First-principles data

At the DFT-PBE level, V_Ti⁰ in cubic Ga3N4Ti (Pm-3m) (32-atom cell) shows an average outward relaxation of the first-neighbor shell around the defect of 0.159 Å and a displacement d_max of the most displaced host atom of 0.402 Å.

At the DFT-PBE level, V_Ag⁰ (site 2 of 2) in tetragonal Ag2GaInS4 (I-4) (32-atom cell) shows an average outward relaxation of the first-neighbor shell around the defect of -0.120 Å and a displacement d_max of the most displaced host atom of 0.132 Å.

At the DFT-PBEsol level, V_Al⁰ (3-fold site) in monoclinic Al3La3N2O6 (Cm) (28-atom cell) shows an average outward relaxation of the first-neighbor shell around the defect of 0.106 Å and a displacement d_max of the most displaced host atom of 1.696 Å.

According to DFT-PBEsol, a neutral Si vacancy in orthorhombic PtSi (Pnma) (32-atom cell) has an average outward relaxation of the first-neighbor shell around the defect of -0.009 Å and a displacement d_max of the most displaced host atom of 0.152 Å.